First-principles data

compound & space group & system & method & remark & result & observed \\
\hline
ZrNiSi & Pnma & - & DFT (r2SCAN) & - & volume 14.8 Å³ per atom & - \\
ZrP & Fm-3m & - & r2SCAN+rVV10 & - & computed band gap 0.00 eV & - \\
GaN:Mg ([Mg] = 10^15 cm⁻³, growth temperature 1050 °C, anion share 1) & - & - & VASP (PBEsol with hybrid band edges) & - & acceptor level 0.529 eV & - \\
SrThN$_2$ & R$\bar{3}$m & - & DFT (r2SCAN) & - & density 7.89 g/cm³; energy above competing phases -177 meV/atom; cohesive energy 5.86 eV/atom & - \\
MgCd & Pmma & (001) surface & DFT-PBE & - & work function 3.87 eV & - \\
Bi$_2$GeTe$_4$ & R$\bar{3}$m & compare: mixture & DFT-PBEsol & - & band gap in PBEsol 0.43 eV & band gap = 0.18 eV \\
cubic copper(I) telluride & - & - & HSE06+D3 & - & net magnetic moment 0.00 μB per atom & - \\
Si(001) slab with 1 added B and 2 added Ga (model 55609a) & - & - & our DFT code (PBEsol) & - & energy from the start 0.23 eV & - \\
Ti electrode on GaP(110) with a spacer of MgS 1 planes thick & - & - & our DFT code (LDA) & - & electron barrier 1.58 eV; log10 of the density of mid-gap states 13.59 per eV and cm²; work of separation 1.66 J/m²; pinning slope S 0.33 & - \\
PrSmThAl$_4$ & Imm2 & - & DFT (r2SCAN) & 4f moments left out & net magnetic moment 0.14 μB per atom & - \\
normal spinel magnesium aluminate & - & - & DFT-PBEsol & - & formation energy -3.04 eV per atom & formation enthalpy = -2299.9 kJ/mol (spinel) \\
YScZr$_3$Te & Cmcm & - & DFT (r2SCAN) & - & net magnetic moment 0.00 μB per atom & - \\
Mg2PtCd & Fm-3m & - & DFT (r2SCAN) & - & computed band gap 0.00 eV & - \\
AgTaO3 & R-3c & - & DFT (r2SCAN) & - & density 9.23 g/cm³; energy above competing phases -1 meV/atom; cohesive energy 6.10 eV/atom & AgTaO3 (perovskite type): density = 9.244 g/cm³ (X-ray cell volume) \\
AcThB$_2$C$_2$ & P$\bar{1}$ & (12$\bar{1}$) facet & DFT (r2SCAN) & - & surface energy 0.88 J/m² & - \\
half-Heusler TiRuSb & - & - & DFT (r2SCAN) & - & net magnetic moment 0.29 μB per atom & - \\
NpAl$_2$Si$_2$ & P$\bar{3}$m1 & - & DFT (r2SCAN) & - & computed band gap 0.00 eV & - \\
WSe$_2$ doped to 10^20.52 cm⁻³ with niobium, grown at 1100 °C in 10^0 bar of hydrogen with the anion chemical potential a fraction 0.65 of the way from the anion-poor to the anion-rich limit, and subsequently annealed at 1050 °C & - & - & HSE06 with PBEsol spin-orbit shift & - & acceptor level 0.139 eV & - \\
Ac8(AsO3)7(AsO4) & P1 & - & DFT (LDA) & - & net magnetic moment 0.00 μB per atom & - \\
RuIrSi & Pnma & (013) facet & learned potential, on a structure that it relaxed and DFT didn't & - & adsorption energy of N by a learned potential, which relaxed the structure -0.45 eV; adsorption energy of O by a learned potential, which relaxed the structure -0.17 eV; adsorption energy of N less that of O by a learned potential, which relaxed the structure -0.28 eV & - \\
germanium containing 10^19.95 gallium atoms per cm³ and grown at 800 °C & - & - & VASP (PBEsol with hybrid band edges) & - & log10 of the holes per cm³ 19.95; log10 of the solubility per cm³ 20.58; supersaturation -0.406 eV & - \\
RbPb2Cl5 & I4/mcm & - & r2SCAN+rVV10 & - & net magnetic moment 0.00 μB per atom & - \\
Zr in siliceous CHA zeolite containing 2 Ge & - & - & our DFT code (PBE-D4) & - & binding of H2O 78.7 kJ/mol; binding of CH3CN 105 kJ/mol; density 1.80 g/cm³; largest sphere that passes 3.6 Å & - \\
NpSbTe & P4/nmm & - & DFT (r2SCAN) & the magnetic order is undecided & net magnetic moment 0.00 μB per atom & - \\
CsAsO$_3$ & R$\bar{3}$ & - & vdW-DF3-opt2 & - & density 4.54 g/cm³ & - \\
LaTh2Ni2 & Cmmm & - & r2SCAN+rVV10 & - & net magnetic moment 0.00 μB per atom & - \\
Pa$_3$Bi & I4/mmm & - & r2SCAN+rVV10 & - & formation energy -0.08 eV per atom & - \\
X2-thulium oxyorthosilicate & - & - & DFT (r2SCAN) & - & density 7.25 g/cm³; energy above competing phases -25 meV/atom & - \\
IrZn & Pm-3m & (111) surface & DFT (r2SCAN) & - & surface energy 2.15 J/m² & - \\
Nb$_2$MoGaN & Cmcm & - & DFT (r2SCAN) & - & net magnetic moment 0.00 μB per atom & - \\
ZnTe:As ([As] = 10^19.45 cm⁻³, growth temperature 1000 °C, anion share 0.15) & - & - & VASP (PBEsol with hybrid band edges) & - & log10 of the holes per cm³ 19.40; acceptor level 0.0495 eV; log10 of the compensating charge per cm³ 18.51; supersaturation -0.0936 eV & - \\
Pt on 3-plane MgS on GaP(110) & - & - & our DFT code (LDA) & - & electron barrier 2.00 eV; log10 of the density of mid-gap states 12.37 per eV and cm²; work of separation 1.51 J/m²; pinning slope S 0.34 & - \\